Relaxed structures from a DFT study of Ga on In's site next to a vacancy of In in In2O3 (Ia-3)

They can include metastable forms and reference structures, such as a clean host or a free molecule. Learned potentials proposed many of the starting structures, and made any amorphous part.

A periodic cell (GaIn62O96, net moment 1 μB), relaxed in HSE06:
159
Lattice="0 -10.157 -10.157 0 -10.157 10.157 -10.157 0 10.157" pbc="T T T"
In -2.189 -10.16 -7.598
In -0.019 -7.613 -7.285
O -1.002 -11.571 -6.444
O -1.42 -8.816 -6.048
In -0.005 -15.231 -5.074
In -2.516 -12.361 -5.071
In -0.009 -5.085 -5.067
O -1.4 -13.89 -4.111
O -3.671 -8.818 -4.106
O -4.131 -11.591 -3.754
O -0.973 -6.496 -3.715
O -1.355 -11.132 -3.628
In -2.153 -15.189 -2.552
In -2.888 -10.158 -2.537
In -2.18 -5.112 -2.523
In -5.075 -12.699 -2.196
O -3.721 -14.263 -1.421
O -0.947 -13.788 -1.359
O -6.426 -11.118 -1.411
O -1.355 -9.224 -1.412
O -4.132 -8.717 -1.328
O -0.996 -3.643 -1.35
O -1.407 -16.565 -0.974
O -3.675 -11.497 -0.969
O -1.411 -6.431 -0.966
In -5.072 -15.215 0.02
In -2.517 -13.024 -0.019
In -7.625 -12.349 -0.002
In -5.082 -10.15 0.012
In -2.509 -7.971 0.007
In -0.01 -5.078 -0.006
In -2.555 -2.873 -0.009
O -1.395 -11.5 0.949
O -1.452 -1.33 0.931
O -3.651 -16.574 0.984
O -6.503 -8.796 1.037
O -3.667 -6.41 0.98
O -0.971 -18.894 1.336
O -4.086 -13.808 1.34
O -4.13 -3.627 1.335
O -1.32 -14.263 1.415
O -6.06 -11.573 1.352
O -8.828 -11.132 1.416
O -3.751 -9.181 1.441
O -0.977 -8.753 1.367
O -6.421 -6.036 1.427
O -1.371 -4.094 1.409
In -0.004 -12.694 2.197
In -5.078 -7.621 2.217
In -0.02 -2.54 2.194
In -2.868 -15.236 2.54
In -2.164 -10.158 2.508
In -2.885 -5.078 2.54
In -7.292 -10.174 2.56
In -5.106 -2.537 2.842
In -5.078 -12.718 2.87
In -0.016 -7.617 2.881
O -3.702 -11.154 3.62
O -8.826 -9.163 3.592
O -3.771 -0.985 3.624
O -4.1 -16.665 3.744
O -1.344 -16.207 3.661
O -6.429 -14.266 3.658
O -9.208 -13.853 3.698
O -0.962 -11.574 3.738
O -4.126 -6.517 3.749
O -1.364 -6.058 3.664
O -6.42 -4.121 3.663
O -6.073 -8.75 3.887
O -3.655 -13.904 4.103
O -6.466 -11.507 4.108
O -1.449 -8.826 4.144
O -8.741 -6.371 4.075
O -3.667 -3.739 4.094
In -5.011 -10.227 5.024
In -7.719 -7.914 5.038
In -2.523 -17.443 5.1
In -5.081 -15.256 5.07
In -7.647 -13.047 5.059
In -2.501 -12.377 5.054
In -10.118 -10.145 5.141
In -2.542 -7.277 5.085
In -5.073 -5.09 5.075
In -7.624 -2.89 5.06
O -8.862 -11.622 5.878
O -6.495 -16.592 6.061
O -1.412 -13.894 6.055
O -3.759 -8.811 6.078
O -6.463 -6.576 6.102
O -9.191 -8.601 6.295
O -6.041 -13.837 6.413
O -4.056 -11.608 6.396
O -0.977 -6.515 6.426
O -6.053 -3.709 6.42
O -6.422 -19.354 6.489
O -3.736 -16.205 6.508
O -8.799 -14.31 6.497
O -1.338 -11.124 6.506
O -3.71 -6.026 6.5
O -8.801 -4.111 6.486
O -6.179 -9.68 7.102
In -5.082 -17.766 7.28
In -10.015 -12.622 7.323
In -4.984 -7.526 7.373
In -7.281 -15.204 7.624
In -2.877 -10.158 7.62
In -7.275 -5.083 7.634
In -5.046 -12.754 7.899
In -10.147 -17.767 7.964
In -10.084 -7.688 7.959
O -6.196 -10.551 8.064
O -8.801 -16.199 8.748
O -3.747 -14.269 8.742
O -1.338 -9.188 8.729
O -8.802 -5.999 8.738
O -6.056 -16.572 8.823
O -6.034 -6.472 8.849
O -9.186 -1.414 8.801
O -4.056 -8.711 8.853
O -9 -11.805 9.025
O -8.721 -18.962 9.196
O -6.549 -13.648 9.197
O -3.786 -11.493 9.165
O -6.484 -3.718 9.187
O -8.867 -8.684 9.367
In -10.142 -15.207 10.137
In -10.049 -10.214 10.087
In -7.623 -17.418 10.176
In -5.102 -15.192 10.177
In -5.068 -10.106 10.199
In -2.504 -7.938 10.181
In -7.65 -7.26 10.179
In -10.154 -0.001 10.152
Ga -7.752 -12.468 10.262
O -8.665 -13.891 11.123
O -6.48 -8.816 11.135
O -8.751 -3.719 11.109
O -6.197 -11.638 11.244
O -9.198 -16.638 11.494
O -9.211 -6.452 11.534
O -8.796 -11.21 11.61
O -3.73 -9.182 11.6
O -6.427 -6.05 11.588
In -5.081 -7.607 12.37
In -7.967 -15.223 12.692
In -7.313 -10.16 12.654
In -7.983 -5.078 12.697
O -8.829 -9.189 13.808
O -9.197 -13.81 13.888
O -6.068 -8.752 13.88
O -6.51 -11.518 14.172
O -8.748 -6.438 14.279
In -10.153 -10.153 15.239
In -5.081 -10.161 15.216
In -7.622 -7.965 15.233
O -8.719 -11.505 16.195
O -9.182 -8.743 16.589
In -10.149 -12.702 17.428
In -7.957 -10.156 17.773

A periodic cell (GaIn62O96, charge -1), relaxed in HSE06:
159
Lattice="0 -10.157 -10.157 0 -10.157 10.157 -10.157 0 10.157" pbc="T T T"
In -2.205 -10.164 -7.62
In -0.012 -7.621 -7.275
O -1.017 -11.575 -6.446
O -1.439 -8.82 -6.06
In -0.002 -15.229 -5.075
In -2.525 -12.367 -5.074
In -0.003 -5.095 -5.062
O -1.41 -13.898 -4.112
O -3.673 -8.816 -4.107
O -4.144 -11.591 -3.756
O -0.994 -6.483 -3.71
O -1.376 -11.139 -3.627
In -2.169 -15.211 -2.554
In -2.901 -10.159 -2.538
In -2.202 -5.087 -2.524
In -5.077 -12.704 -2.195
O -3.726 -14.266 -1.422
O -0.965 -13.803 -1.362
O -6.42 -11.119 -1.41
O -1.376 -9.223 -1.412
O -0.987 -3.643 -1.354
O -4.145 -8.717 -1.33
O -1.396 -16.568 -0.972
O -3.678 -11.5 -0.969
O -1.424 -6.423 -0.967
In -5.069 -15.234 0.009
In -2.522 -13.03 -0.016
In -7.615 -12.352 0.004
In -10.135 -10.157 0
In -5.082 -10.149 0.017
In -2.518 -7.967 0.009
In -0.01 -5.077 -0.01
In -2.549 -2.863 -0.02
O -1.42 -1.335 0.942
O -3.641 -16.574 0.984
O -1.411 -11.502 0.959
O -6.502 -8.793 1.045
O -3.673 -6.407 0.976
O -0.963 -18.896 1.339
O -4.091 -13.81 1.34
O -4.126 -3.626 1.335
O -1.321 -14.266 1.416
O -6.05 -11.571 1.356
O -8.808 -11.131 1.422
O -3.754 -9.178 1.44
O -0.988 -8.753 1.363
O -6.417 -6.028 1.421
O -1.371 -4.095 1.404
In -0.003 -12.696 2.195
In -5.083 -7.621 2.229
In -0.016 -2.537 2.197
In -2.872 -15.238 2.54
In -2.176 -10.154 2.523
In -2.885 -5.078 2.536
In -7.277 -10.174 2.581
In -5.111 -2.535 2.826
In -5.063 -12.7 2.884
In -0.008 -7.62 2.871
O -3.713 -11.135 3.645
O -8.83 -9.179 3.604
O -3.775 -0.989 3.622
O -4.105 -16.664 3.742
O -1.342 -16.209 3.66
O -6.424 -14.262 3.658
O -9.204 -13.854 3.696
O -0.955 -11.575 3.735
O -4.117 -6.517 3.744
O -1.359 -6.054 3.661
O -6.416 -4.128 3.664
O -6.072 -8.753 3.899
O -3.645 -13.903 4.101
O -6.464 -11.511 4.119
O -1.41 -8.819 4.125
O -8.735 -6.391 4.087
O -3.672 -3.742 4.091
In -2.528 -17.439 5.096
In -5.08 -15.239 5.077
In -7.644 -13.041 5.067
In -2.49 -12.37 5.055
In -10.143 -10.152 5.137
In -5.04 -10.225 5.127
In -7.72 -7.956 5.08
In -2.524 -7.281 5.087
In -5.067 -5.106 5.083
In -7.614 -2.898 5.056
O -8.897 -11.636 5.865
O -1.401 -13.893 6.05
O -6.496 -16.584 6.059
O -3.645 -8.819 6.053
O -6.473 -6.574 6.092
O -9.259 -8.589 6.283
O -6.04 -13.811 6.42
O -3.993 -11.631 6.399
O -0.962 -6.511 6.427
O -6.047 -3.712 6.42
O -6.416 -19.351 6.483
O -3.743 -16.202 6.505
O -8.801 -14.312 6.498
O -1.293 -11.122 6.504
O -3.725 -6.051 6.505
O -8.791 -4.115 6.485
O -6.091 -9.62 7.018
In -5.085 -17.76 7.276
In -10.033 -12.63 7.322
In -5.025 -7.634 7.339
In -7.269 -15.182 7.629
In -2.843 -10.157 7.619
In -7.262 -5.102 7.627
In -5.101 -12.627 7.913
In -10.133 -17.766 7.964
In -10.107 -7.682 7.963
O -6.123 -10.585 8.111
O -3.768 -14.237 8.729
O -1.294 -9.19 8.73
O -8.805 -5.997 8.732
O -6.051 -16.567 8.82
O -8.792 -16.193 8.751
O -3.992 -8.682 8.84
O -6.03 -6.496 8.835
O -9.171 -1.418 8.802
O -9.056 -11.826 9.041
O -8.696 -18.96 9.195
O -6.565 -13.643 9.199
O -3.696 -11.481 9.183
O -6.484 -3.726 9.186
O -8.904 -8.67 9.381
In -10.14 -15.206 10.137
In -10.068 -10.215 10.089
In -5.116 -10.091 10.069
In -7.613 -17.411 10.177
In -5.097 -15.173 10.161
In -2.494 -7.946 10.178
In -7.649 -7.263 10.165
Ga -7.761 -12.458 10.251
O -8.668 -13.89 11.128
O -6.482 -8.81 11.118
O -8.747 -3.719 11.11
O -6.204 -11.633 11.223
O -9.195 -16.641 11.498
O -9.207 -6.448 11.531
O -8.805 -11.204 11.609
O -3.745 -9.199 11.566
O -6.422 -6.054 11.582
In -5.067 -7.624 12.351
In -7.297 -10.161 12.628
In -7.967 -15.233 12.699
In -7.973 -5.077 12.694
O -8.807 -9.189 13.799
O -9.195 -13.818 13.889
O -6.057 -8.754 13.871
O -6.509 -11.521 14.159
O -8.742 -6.436 14.273
In -10.134 -10.154 15.23
In -5.082 -10.162 15.207
In -7.612 -7.961 15.223
O -8.694 -11.506 16.191
O -9.167 -8.739 16.584
In -10.136 -12.703 17.425
In -7.948 -10.156 17.771

A periodic cell (GaIn62O96, charge -2, net moment 1 μB), relaxed in HSE06:
159
Lattice="0 -10.157 -10.157 0 -10.157 10.157 -10.157 0 10.157" pbc="T T T"
In -2.21 -10.163 -7.621
In -0.015 -7.621 -7.277
O -1.019 -11.574 -6.445
O -1.443 -8.82 -6.062
In -0.005 -15.229 -5.077
In -2.528 -12.367 -5.076
In -0.006 -5.095 -5.063
O -1.412 -13.898 -4.113
O -3.676 -8.816 -4.108
O -4.144 -11.591 -3.758
O -0.998 -6.484 -3.711
O -1.377 -11.139 -3.627
In -2.174 -15.21 -2.555
In -2.904 -10.158 -2.539
In -2.206 -5.087 -2.525
In -5.081 -12.704 -2.198
O -3.73 -14.266 -1.423
O -0.969 -13.802 -1.364
O -6.422 -11.121 -1.412
O -1.378 -9.223 -1.414
O -0.991 -3.643 -1.354
O -4.145 -8.716 -1.33
O -1.4 -16.567 -0.974
O -3.681 -11.499 -0.971
O -1.427 -6.422 -0.968
In -5.073 -15.233 0.007
In -2.526 -13.029 -0.018
In -7.618 -12.353 0.002
In -10.138 -10.156 -0.001
In -5.086 -10.149 0.015
In -2.521 -7.966 0.008
In -0.013 -5.077 -0.011
In -2.553 -2.862 -0.021
O -1.424 -1.333 0.941
O -3.644 -16.573 0.982
O -1.415 -11.501 0.958
O -6.506 -8.795 1.043
O -3.674 -6.406 0.975
O -0.966 -18.895 1.337
O -4.094 -13.81 1.339
O -4.127 -3.625 1.331
O -1.323 -14.265 1.415
O -6.054 -11.573 1.354
O -8.812 -11.132 1.422
O -3.757 -9.178 1.439
O -0.989 -8.753 1.36
O -6.419 -6.029 1.421
O -1.371 -4.094 1.404
In -0.006 -12.696 2.194
In -5.086 -7.622 2.23
In -0.019 -2.537 2.196
In -2.874 -15.238 2.539
In -2.18 -10.154 2.522
In -2.887 -5.078 2.535
In -7.28 -10.174 2.579
In -5.115 -2.533 2.822
In -5.067 -12.7 2.882
In -0.011 -7.62 2.869
O -3.717 -11.136 3.644
O -8.834 -9.18 3.603
O -3.778 -0.988 3.619
O -4.108 -16.664 3.741
O -1.344 -16.209 3.658
O -6.426 -14.263 3.656
O -9.206 -13.853 3.696
O -0.958 -11.575 3.734
O -4.118 -6.518 3.744
O -1.359 -6.054 3.658
O -6.418 -4.126 3.661
O -6.075 -8.753 3.898
O -3.648 -13.904 4.099
O -6.468 -11.511 4.117
O -1.415 -8.82 4.123
O -8.738 -6.392 4.086
O -3.674 -3.742 4.089
In -2.531 -17.44 5.094
In -5.083 -15.239 5.076
In -7.647 -13.04 5.066
In -2.494 -12.37 5.054
In -10.146 -10.152 5.135
In -5.045 -10.224 5.126
In -7.723 -7.956 5.079
In -2.528 -7.281 5.085
In -5.07 -5.105 5.081
In -7.616 -2.896 5.055
O -8.898 -11.635 5.865
O -1.405 -13.894 6.049
O -6.501 -16.581 6.058
O -3.649 -8.82 6.052
O -6.478 -6.572 6.092
O -9.263 -8.59 6.282
O -6.044 -13.809 6.417
O -3.997 -11.631 6.397
O -0.966 -6.511 6.424
O -6.05 -3.71 6.417
O -6.418 -19.35 6.482
O -3.748 -16.202 6.504
O -8.805 -14.311 6.498
O -1.296 -11.122 6.503
O -3.728 -6.051 6.505
O -8.796 -4.114 6.485
O -6.098 -9.62 7.017
In -5.089 -17.76 7.276
In -10.036 -12.629 7.321
In -5.029 -7.634 7.338
In -7.273 -15.181 7.629
In -2.846 -10.157 7.617
In -7.266 -5.102 7.625
In -5.105 -12.627 7.911
In -10.137 -17.766 7.961
In -10.111 -7.681 7.962
O -6.13 -10.587 8.111
O -8.796 -16.193 8.748
O -3.772 -14.236 8.725
O -1.297 -9.19 8.729
O -8.809 -5.998 8.73
O -6.055 -16.568 8.819
O -3.996 -8.682 8.839
O -6.034 -6.498 8.835
O -9.175 -1.419 8.802
O -9.059 -11.825 9.039
O -8.7 -18.962 9.193
O -6.57 -13.643 9.195
O -3.699 -11.48 9.181
O -6.489 -3.729 9.185
O -8.905 -8.672 9.377
In -10.143 -15.206 10.135
In -10.071 -10.214 10.087
In -5.12 -10.091 10.068
In -7.615 -17.413 10.175
In -5.1 -15.173 10.159
Ga -7.764 -12.458 10.248
In -2.498 -7.945 10.177
In -7.651 -7.264 10.164
O -8.671 -13.889 11.126
O -6.486 -8.81 11.117
O -8.75 -3.721 11.109
O -6.209 -11.634 11.22
O -9.197 -16.641 11.496
O -9.209 -6.449 11.528
O -8.809 -11.203 11.606
O -3.749 -9.198 11.565
O -6.424 -6.054 11.582
In -5.07 -7.624 12.351
In -7.301 -10.161 12.627
In -7.968 -15.233 12.697
In -7.975 -5.076 12.692
O -8.811 -9.188 13.796
O -9.197 -13.817 13.888
O -6.061 -8.751 13.87
O -6.514 -11.518 14.158
O -8.745 -6.434 14.27
In -10.137 -10.153 15.229
In -5.085 -10.162 15.206
In -7.615 -7.959 15.221
O -8.697 -11.504 16.191
O -9.17 -8.738 16.581
In -10.139 -12.703 17.425
In -7.95 -10.156 17.77

A periodic cell (GaIn62O96, charge -1), relaxed in HSE06:
159
Lattice="0 -10.157 -10.157 0 -10.157 10.157 -10.157 0 10.157" pbc="T T T"
In -2.201 -10.176 -7.625
O -0.99 -11.588 -6.436
O -1.432 -8.827 -6.063
In -2.54 -12.354 -5.076
O -1.42 -13.889 -4.105
O -3.664 -8.813 -4.116
O -4.117 -11.587 -3.749
O -1.359 -11.122 -3.667
O -0.983 -6.518 -3.737
In -0.002 -12.7 -2.879
In -2.203 -15.226 -2.537
In -2.889 -10.172 -2.535
In -2.254 -5.166 -2.507
In -0.004 -17.771 -2.202
In -5.088 -12.698 -2.206
O -3.755 -14.258 -1.457
O -6.415 -11.133 -1.504
O -0.999 -3.683 -1.47
O -1.345 -9.192 -1.416
O -0.982 -13.812 -1.335
O -4.114 -8.755 -1.344
O -1.419 -16.592 -0.972
O -3.649 -11.506 -0.979
O -1.416 -6.44 -0.965
In -5.073 -15.186 0.041
In -2.567 -13.042 0.041
In -7.585 -12.34 0.028
In -5.094 -10.191 0.024
In -2.55 -7.978 0.005
In -2.546 -2.893 -0.019
O -1.443 -1.358 0.948
O -3.653 -16.656 0.956
O -1.414 -11.498 0.987
O -6.492 -8.771 0.971
O -3.656 -6.418 0.961
O -0.98 -18.91 1.321
O -6.12 -11.512 1.253
O -0.958 -8.727 1.344
O -4.106 -3.651 1.347
O -1.249 -14.275 1.435
O -3.973 -13.932 1.352
O -8.869 -11.128 1.434
O -3.725 -9.177 1.415
O -6.418 -6.024 1.426
O -1.351 -4.118 1.358
In -0.005 -12.684 2.219
In -5.086 -7.619 2.19
In -0.002 -2.546 2.177
In -2.819 -15.283 2.432
In -7.22 -10.249 2.549
In -2.19 -10.134 2.533
In -2.886 -5.076 2.53
In -10.132 -7.664 2.855
In -5.08 -2.537 2.885
O -1.334 -16.252 3.618
O -8.816 -9.192 3.636
O -4.075 -16.508 3.73
O -9.21 -13.81 3.713
O -6.041 -8.7 3.734
O -4.107 -6.486 3.726
O -1.351 -6.019 3.651
O -6.43 -4.093 3.653
O -3.746 -0.976 3.656
O -6.505 -14.432 3.833
O -0.964 -11.554 3.77
O -3.567 -10.926 3.862
O -1.371 -8.77 4.119
O -8.714 -6.439 4.084
O -3.666 -3.731 4.108
O -6.685 -11.329 4.272
O -2.691 -13.768 4.906
In -7.562 -13.025 5.032
In -10.131 -5.155 5.029
In -2.544 -17.438 5.062
In -5.164 -15.283 5.121
In -10.144 -15.218 5.078
Ga -2.578 -11.896 5.052
In -10.139 -10.18 5.059
In -5.129 -10.18 5.061
In -7.602 -7.991 5.059
In -2.543 -7.264 5.078
In -5.093 -5.079 5.071
In -7.636 -2.88 5.062
In -5.077 -0.002 5.074
O -1.637 -14.095 5.857
O -6.525 -6.404 6.045
O -6.535 -16.621 6.11
O -8.782 -11.525 6.087
O -3.657 -8.782 6.077
O -4.069 -11.553 6.418
O -1.399 -11.223 6.422
O -9.189 -8.74 6.407
O -0.972 -6.487 6.424
O -6.106 -3.651 6.407
O -6.434 -19.353 6.47
O -3.773 -16.241 6.493
O -8.797 -14.26 6.495
O -6.006 -13.827 6.461
O -6.423 -9.155 6.532
O -3.745 -6.029 6.488
O -8.918 -4.104 6.49
In -5.105 -17.81 7.296
In -5.084 -7.6 7.277
In -7.279 -15.218 7.634
In -7.964 -10.17 7.601
In -2.916 -10.142 7.613
In -7.285 -5.071 7.617
In -5.056 -12.69 7.948
In -10.152 -7.643 7.956
O -8.812 -16.207 8.736
O -3.736 -14.283 8.749
O -6.418 -11.13 8.729
O -1.341 -9.222 8.698
O -8.82 -6.053 8.713
O -6.048 -16.651 8.825
O -9.187 -11.579 8.833
O -4.118 -8.741 8.824
O -6.044 -6.48 8.819
O -9.191 -1.421 8.811
O -8.746 -18.968 9.175
O -6.491 -13.881 9.194
O -3.662 -11.508 9.181
O -8.731 -8.814 9.184
O -6.512 -3.739 9.172
In -10.137 -15.225 10.143
In -2.536 -7.996 10.138
In -7.605 -7.266 10.149
In -10.14 -5.079 10.134
In -7.613 -17.436 10.162
In -5.091 -15.231 10.169
In -7.615 -12.347 10.158
In -10.153 -10.161 10.164
In -5.084 -10.16 10.157
In -10.15 -0.011 10.16
O -8.711 -13.884 11.131
O -6.498 -8.812 11.126
O -8.742 -3.743 11.101
O -9.183 -16.663 11.49
O -6.046 -11.576 11.501
O -9.171 -6.49 11.491
O -8.81 -11.125 11.594
O -3.742 -9.212 11.586
O -6.416 -6.055 11.571
In -5.07 -7.598 12.343
In -7.959 -15.232 12.678
In -7.257 -10.145 12.686
In -7.934 -5.061 12.71
In -10.153 -7.589 13.035
O -8.779 -9.177 13.801
O -9.191 -13.828 13.897
O -6.01 -8.696 13.891
O -6.513 -11.486 14.26
O -8.764 -6.438 14.271
In -10.127 -10.141 15.199
In -7.625 -7.957 15.229
O -8.753 -11.501 16.199
O -9.198 -8.754 16.577
In -10.143 -12.658 17.43
In -7.958 -10.154 17.775

A periodic cell (GaIn62O96, charge -2, net moment 1 μB), relaxed in HSE06:
159
Lattice="0 -10.157 -10.157 0 -10.157 10.157 -10.157 0 10.157" pbc="T T T"
In -2.202 -10.165 -7.623
In -0.003 -7.617 -7.276
O -0.997 -11.584 -6.419
O -1.445 -8.817 -6.071
In -0.003 -15.225 -5.078
In -2.562 -12.331 -5.052
In -0.045 -10.152 -5.069
In -5.053 -10.146 -5.048
O -1.422 -13.871 -4.103
O -3.606 -8.87 -4.051
O -4.09 -11.511 -3.711
O -0.944 -6.498 -3.722
O -1.444 -11.086 -3.619
In -0.021 -12.664 -2.875
Ga -2.86 -10.121 -2.567
In -2.199 -15.225 -2.539
In -2.164 -5.108 -2.519
In -0.008 -17.772 -2.195
In -5.05 -12.663 -2.214
In -0.014 -7.716 -2.159
O -1.587 -9.056 -1.712
O -3.732 -14.236 -1.425
O -6.429 -11.14 -1.432
O -4.176 -8.8 -1.386
O -0.98 -13.829 -1.345
O -0.965 -3.64 -1.335
O -3.573 -11.425 -1.1
O -1.43 -16.591 -0.98
O -1.399 -6.407 -0.95
In -2.502 -8.054 -0.06
In -5.072 -15.221 -0.006
In -0.002 -15.239 -0.015
In -2.533 -12.988 -0.028
In -7.613 -12.357 -0.002
In -5.067 -10.168 -0.039
In -5.062 -5.106 -0.011
In -2.53 -2.894 0
O -3.663 -6.446 0.939
O -3.661 -16.593 0.968
O -6.529 -8.822 0.956
O -1.416 -1.345 0.974
O -1.568 -11.648 1.178
O -0.978 -18.893 1.337
O -4.11 -13.824 1.339
O -6.042 -11.585 1.325
O -4.113 -3.658 1.343
O -1.349 -14.376 1.401
O -8.815 -11.131 1.416
O -3.799 -9.229 1.4
O -6.425 -6.049 1.42
O -1.347 -4.108 1.426
O -1.151 -8.588 1.451
In -0.129 -12.764 2.223
In -5.066 -7.644 2.165
In -0.002 -2.54 2.2
In -2.887 -15.254 2.542
In -7.273 -10.153 2.527
In -2.166 -10.133 2.494
In -2.891 -5.105 2.522
In -5.052 -12.681 2.876
In -0.029 -7.612 2.861
In -5.089 -2.546 2.884
O -8.832 -9.189 3.621
O -3.753 -0.97 3.644
O -4.096 -16.667 3.746
O -1.345 -16.222 3.678
O -6.415 -14.266 3.655
O -9.187 -13.82 3.722
O -3.723 -11.109 3.674
O -6.055 -8.735 3.725
O -4.116 -6.506 3.724
O -1.358 -6.021 3.683
O -6.436 -4.102 3.658
O -0.943 -11.578 3.813
O -3.646 -13.89 4.107
O -6.493 -11.507 4.09
O -8.73 -6.426 4.1
O -3.668 -3.731 4.113
O -1.402 -8.811 4.183
In -2.517 -17.455 5.126
In -5.065 -15.234 5.079
In -7.628 -13.035 5.071
In -2.527 -12.337 5.083
In -5.08 -10.156 5.072
In -7.638 -7.987 5.08
In -2.539 -7.272 5.084
In -10.152 -5.095 5.095
In -5.083 -5.086 5.074
In -7.627 -2.878 5.072
O -6.484 -16.58 6.045
O -8.791 -11.505 5.97
O -6.508 -6.426 6.042
O -1.422 -13.895 6.06
O -3.671 -8.807 6.062
O -6.04 -13.809 6.414
O -4.098 -11.579 6.427
O -9.217 -8.749 6.355
O -0.971 -6.485 6.432
O -6.036 -3.646 6.415
O -6.435 -19.335 6.488
O -3.728 -16.221 6.506
O -8.806 -14.281 6.476
O -1.337 -11.125 6.541
O -6.435 -9.212 6.484
O -3.737 -6.047 6.498
O -8.802 -4.089 6.488
In -5.064 -17.797 7.282
In -0.002 -12.696 7.276
In -5.106 -7.632 7.268
In -7.271 -15.233 7.604
In -2.891 -10.159 7.625
In -7.268 -5.068 7.622
In -8.004 -10.173 7.653
In -5.061 -12.702 7.962
O -8.814 -16.205 8.731
O -3.719 -14.273 8.731
O -9.01 -11.737 8.688
O -6.355 -11.126 8.728
O -1.347 -9.188 8.74
O -8.807 -5.975 8.741
O -6.061 -16.663 8.802
O -4.115 -8.738 8.816
O -6.016 -6.474 8.804
O -9.184 -1.416 8.814
O -8.589 -8.7 9.013
O -8.746 -18.967 9.182
O -6.47 -13.922 9.178
O -3.639 -11.503 9.206
O -6.479 -3.715 9.178
In -7.638 -12.384 10.07
In -7.625 -7.276 10.126
In -7.617 -17.43 10.155
In -5.094 -10.163 10.154
In -2.545 -7.969 10.151
In -10.148 -5.088 10.157
In -10.156 -0.001 10.158
O -8.745 -13.875 11.141
O -8.734 -3.724 11.133
O -6.491 -8.816 11.156
O -9.187 -16.659 11.491
O -6.127 -11.599 11.507
O -9.162 -6.486 11.508
O -3.743 -9.202 11.572
O -6.413 -6.051 11.567
O -8.749 -11.282 11.763
In -5.072 -7.606 12.347
In -7.971 -15.234 12.69
In -7.214 -10.109 12.747
In -7.956 -5.083 12.691
O -8.796 -9.179 13.808
O -9.208 -13.834 13.891
O -6.013 -8.711 13.92
O -6.483 -11.491 14.286
O -8.747 -6.423 14.265
In -10.155 -10.148 15.249
In -7.625 -7.946 15.239
O -8.726 -11.492 16.214
O -9.181 -8.726 16.588
In -7.96 -10.153 17.776
